Simulation summary

gas-phase reaction TaCl4(OMe) → TaHCl4 + HCHO; transition-state theory on r2SCAN-D4//PBE0-D3(BJ) (remark: not checked against measurements; the saddle lies below the separated products); log10(k∞/s⁻¹) at 200 °C -11.8; log10(k∞/s⁻¹) at 300 °C -7.4; log10(k∞/s⁻¹) at 400 °C -4.3
gas-phase reaction GeCl3(OEt) → GeHCl3 + MeCHO; transition-state theory on PBE0-D3(BJ) (remark: not checked against measurements); log10(k∞/s⁻¹) at 200 °C -15.8; log10(k∞/s⁻¹) at 300 °C -10.6; log10(k∞/s⁻¹) at 400 °C -6.9
the gas-phase reaction SiMe3(NEt2) → SiHMe3 + EtN=CHMe; transition-state theory on ωB97M(2)//PBE0-D3(BJ) (remark: not checked against measurements); log10(k∞/s⁻¹) at 200 °C -24.7; log10(k∞/s⁻¹) at 300 °C -18.1; log10(k∞/s⁻¹) at 400 °C -13.5
gas-phase reaction TiCl3(NHEt) → TiHCl3 + HN=CHMe; transition-state theory on ωB97M(2)//PBE0-D3(BJ) (remark: not checked against measurements; the saddle lies below the separated products); log10(k∞/s⁻¹) at 200 °C -8.5; log10(k∞/s⁻¹) at 300 °C -4.8; log10(k∞/s⁻¹) at 400 °C -2.1
the gas-phase reaction Zn(NHtBu)2 → Zn(NH2)(NHtBu) + Me2C=CH2; transition-state theory on ωB97M-V//PBE0-D3(BJ) (remark: not checked against measurements); log10(k∞/s⁻¹) at 200 °C -16.7; log10(k∞/s⁻¹) at 300 °C -11.4; log10(k∞/s⁻¹) at 400 °C -7.7
gas-phase reaction AlH2(NMe2) → AlH3 + MeN=CH2; transition-state theory on PBE0-D3(BJ) (remark: not checked against measurements; the saddle lies below the separated products); log10(k∞/s⁻¹) at 200 °C -4.1; log10(k∞/s⁻¹) at 300 °C -0.7; log10(k∞/s⁻¹) at 400 °C 1.4
the gas-phase reaction SnH3Et → SnH4 + C2H4; transition-state theory on PBE0-D3(BJ) (remark: not checked against measurements); log10(k∞/s⁻¹) at 200 °C -25.0; log10(k∞/s⁻¹) at 300 °C -18.3; log10(k∞/s⁻¹) at 400 °C -13.6
gas-phase reaction Ti(nPr)(OMe)3 → TiH(OMe)3 + propene; transition-state theory on r2SCAN-D4//PBE0-D3(BJ) (remark: not checked against measurements); log10(k∞/s⁻¹) at 200 °C -2.9; log10(k∞/s⁻¹) at 300 °C -0.1; log10(k∞/s⁻¹) at 400 °C 1.8
gas-phase reaction GeMe3(tBu) → GeHMe3 + Me2C=CH2; transition-state theory on r2SCAN-D4//PBE0-D3(BJ) (remark: not checked against measurements); log10(k∞/s⁻¹) at 200 °C -27.8; log10(k∞/s⁻¹) at 300 °C -20.5; log10(k∞/s⁻¹) at 400 °C -15.4
gas-phase reaction GeMe3(StBu) → GeMe3(SH) + Me2C=CH2; transition-state theory on ωB97M-V//PBE0-D3(BJ) (remark: not checked against measurements); log10(k∞/s⁻¹) at 200 °C -12.7; log10(k∞/s⁻¹) at 300 °C -8.0; log10(k∞/s⁻¹) at 400 °C -4.7
gas-phase reaction InH2(NCO) → InH + HNCO; transition-state theory on PBE0-D3(BJ) (remark: not checked against measurements); log10(k∞/s⁻¹) at 200 °C -7.2; log10(k∞/s⁻¹) at 300 °C -3.5; log10(k∞/s⁻¹) at 400 °C -1.0
gas-phase reaction SnH3(OiPr) → SnH2 + iPrOH; transition-state theory on r2SCAN-D4//PBE0-D3(BJ) (remark: not checked against measurements); log10(k∞/s⁻¹) at 200 °C -6.2; log10(k∞/s⁻¹) at 300 °C -2.7; log10(k∞/s⁻¹) at 400 °C -0.3